Computed values

At the DFT (PBEsol) level, CaIn$_2$TeS$_3$ (#5) shows a volume of 26.5 Å³/atom. According to r2SCAN meta-GGA, intermetallic NbRhNi (#38) has a volume of 14.0 Å³/atom. According to r2SCAN meta-GGA, SrPt2GaGe (P4/nmm) has a volume of 19.7 Å³/atom. According to r2SCAN meta-GGA, intermetallic TiMn$_4$Al (#216) has a volume of 12.1 Å³/atom. According to HSE06 hybrid DFT, SrCa3Pt2Cu2Al8 (Cm) has a volume of 20.2 Å³/atom. At the HSE06 hybrid DFT level, Ag₂BeSe₄Si (#82) shows a volume of 22.4 Å³/atom. At the r²SCAN+D3(BJ) level, YWB$_4$ (yttrium tungsten boride) (#55) shows a volume of 10.5 Å³/atom. According to PET-MAD-S 1.6+D3(BJ) (machine-learned potential), CsKC$_2$ (cesium potassium carbide) (#62) has a volume of 26.5 Å³/atom. At the r2SCAN meta-GGA level, Hg3STe2 (Cmc21) shows a volume of 32.1 Å³/atom. At the r²SCAN+rVV10 level, MgCu2Zn4 (R-3m) shows a volume of 13.6 Å³/atom. According to HSE06 hybrid DFT, Mg$_3$ZnN (magnesium zinc nitride) (#221) has a volume of 15.6 Å³/atom. At the PET-OMat-S (machine-learned potential) level, BaSrNiO4 (Cmcm) shows a volume of 14.5 Å³/atom. At the r2SCAN meta-GGA level, Ca3Nb2O8 (C2/m) shows a volume of 14.6 Å³/atom. At the MACE-MPA-0 (machine-learned potential) level, intermetallic FePd$_4$Co$_2$Pt$_2$ (#12) shows a volume of 14.3 Å³/atom. At the r2SCAN meta-GGA level, Hf$_2$Te$_3$ (hafnium telluride) (#11) shows a volume of 28.5 Å³/atom. According to DFT (PBEsol), Ag8SbAsP (C2) has a volume of 18.4 Å³/atom.